According to r2SCAN, Cu3Ge (P4/mmm) (on the lattice of Pd3Ge) has a ⟨d$_{NN}$⟩ of 2.722 Å and an average Cu-site bond length (first coordination sphere) of 2.819 Å. At the LDA level, ordered Zn$_{0.5}$Cd$_{0.5}$S$_{0.25}$Se$_{0.5}$Te$_{0.25}$ (P1) (remark: doubtful: it includes the strain energy of another functional's geometry) shows an E$_{form}$ of -0.57 eV/atom. According to SCAN+rVV10, FeF$_4$ (Cmmm) (remark: not the ground state) has a magnetic moment of 0.00 μ_B/atom. According to r2SCAN, InAlAsSb (P3m1) (remark: without LO-TO splitting) has a highest-frequency Γ mode without LO–TO splitting of 345 1/cm. At the r2SCAN level, InAlMo2O8 (P-3m1) (-0.5% biaxial strain in the (0001) plane) shows an E$_{strained}$ − E$_{unstrained}$ of 0.455 meV per atom and a mean in-plane stress σ$_∥$ (positive = tensile) of -0.898 GPa. According to r2SCAN+rVV10, ordered Ge$_{0.25}$Sn$_{0.625}$Si$_{0.125}$ (Cmm2) has a calculated E$_{gap}$ of 0.00 eV. At the r2SCAN level, BaZnPH (P3m1) shows an electron effective mass of 0.22 m0. According to r2SCAN, Sc3In3Ga2N8 (P2/m) (-2.4% biaxial strain in the (010) plane) has a mean atomic volume of 11.0 Å3/atom. At the LDA level, ordered Ta$_{0.5}$Nb$_{0.5}$ (Cmme) (on the lattice of TaW) shows a DOS near E$_F$ (about ±0.2 eV) of 1.372 states/eV per atom and a mean magnitude of the group velocity on the Fermi surface of 4.615 10⁵ m/s. At the HSE06 level, Ti$_6$PdCd (Pm$\bar{3}$) (remark: without LO-TO splitting) shows a highest-frequency Γ mode without LO–TO splitting of 303 1/cm. At the PBEsol level, Sc$_4$SiSe$_3$ (I4/mmm) (-2% uniaxial strain along [100]) shows a calculated E$_{gap}$ of 0.00 eV. At the rVV10 level, ordered Hf$_{0.5}$Zr$_{0.5}$S$_{1.5}$Te$_{0.5}$ (P3m1) shows a mean atomic volume of 25.1 Å3/atom. According to HISS, Li$_3$Tl (Fm$\bar{3}$m) (+0.5% biaxial strain in the (111) plane) has a calculated E$_{gap}$ of 0.00 eV. According to HSE06, NiAuIn2 (R3m) has an E$_{form}$ of 0.09 eV/atom. At the r2SCAN+rVV10 level, Mn2AlB2 MAB phase (Cmmm) (+1% uniaxial strain along [100]) shows a magnetic moment of 0.19 μ_B/atom. According to r2SCAN+D3(BJ)-ATM, ordered Ba$_{0.5}$Sr$_{0.5}$Au$_2$O$_2$ (I$\bar{4}$m2) has an electron effective mass of 0.19 m0. According to HSE06, Cu$_2$MnSnSSe$_3$ (Cm) has a max. atomic spin moment m$_s$ of 4.483 μ_B. At the HSE06 level, HgGeS (P3m1) shows a calculated E$_{gap}$ of 0.00 eV. At the WC level, LaCu (Cmcm) shows a DOS near E$_F$ (about ±0.2 eV) of 0.925 states/eV per atom and a mean magnitude of the group velocity on the Fermi surface of 2.845 10⁵ m/s. According to PBEsol, AsB$_3$O$_6$ (C2) (remark: without LO-TO splitting) has a highest-frequency Γ mode without LO–TO splitting of 1468 1/cm. According to PBEsol, PbCd$_2$Te$_3$ (Imm2) has a lowest optical phonon frequency at Γ (imaginary shown as negative) of 18.41 1/cm, an average ε$_∞$ of 8.948 and a long-wavelength refractive index n$_∞$ averaged over polarisation directions of 2.991. According to Stillinger-Weber (force field), Hg$_5$Zn$_2$Te$_7$ (I$\bar{4}$m2) has a Hill shear modulus of 15.62 GPa, a polycrystalline Young's modulus (Hill) of 42.01 GPa, a c$_{11}$ of 71.05 GPa, a c$_{12}$ of 29.53 GPa, a c$_{13}$ of 36.26 GPa and a c$_{33}$ of 60.45 GPa. According to SevenNet-l3i5 (machine-learned potential), IrRuPt2O8 (Immm) (remark: doubtful: the cell and its end members may not have kept one structure) has a mixing enthalpy with respect to Cmmm RuPtO$_4$ and Cmmm IrPtO$_4$ of -1.984 meV per atom. According to PET-OMAD-S (machine-learned potential), KLiHgTe2 (I-4m2) has an incompressibility of 20 GPa. According to SCAN, Ni$_5$Al$_3$ (Cmmm) (remark: doubtful: it includes the strain energy of another functional's geometry) has an E$_{form}$ of -0.65 eV/atom. According to BEEF-vdW, Ta$_4$CN (P$\bar{3}$m1) has a lowest optical phonon frequency at Γ (imaginary shown as negative) of 70.17 1/cm. At the PBEsol level, NbSiSb (P4/nmm) shows an electrical resistivity at 300 K of 18.2 μΩ cm. At the HSE06 level, CaAuSb (Amm2) shows a calculated E$_{gap}$ of 0.00 eV. At the PET-MAD-S 1.6+D3(BJ) (machine-learned potential) level, ordered Hg$_{0.2}$Zn$_{0.8}$S$_{0.8}$Te$_{0.2}$ (R3m) (remark: without LO-TO splitting) shows a highest-frequency Γ mode without LO–TO splitting of 341 1/cm. At the PET-MAD-S 1.6 (machine-learned potential) level, B$_3$PAsSb (P3m1) (at 4 GPa) shows a lowest optical phonon frequency at Γ (imaginary shown as negative) of 100.4 1/cm, a directionally averaged lattice thermal conductivity κ$_L$ at room temperature of 216.7 W/(m K), a κ$_L$ perpendicular to c at room temperature of 268.9 W/(m K), a c-axis κ$_{lat}$ at room temperature of 112.3 W/(m K) and a direction-averaged lattice contribution to the thermal conductivity at room temperature with every element isotopically pure of 252.2 W/(m K). At the PBEsol level, ordered Ta$_{0.5}$Nb$_{0.5}$C (P$\bar{6}$m2) (remark: without LO-TO splitting) shows a highest-frequency Γ mode without LO–TO splitting of 692 1/cm. According to rev-vdW-DF2, ordered LiTlS$_{0.5}$Te$_{1.5}$ (C2) (+1% biaxial strain in the (001) plane) (remark: without LO-TO splitting) has a highest-frequency Γ mode without LO–TO splitting of 381 1/cm.